Calculated properties

| Compound | Space group | Functional | one-shot GW bandgap before subtracting the exciton binding energy [eV] |
|---|---|---|---|
| Hg3O12SrTi4 | C2/m | G0W0@r2SCAN, before the exciton | 3.04 |